orthorhombic Tl3VO4 [Imm2] (+1.5% strain along the [100] axis, no transverse cell relaxation) was studied in MACE-MPA-0 (machine-learned potential), where its strain energy equals 0.845 meV atom⁻¹ and its uniaxial stress σ (positive in tension) equals 0.811 GPa.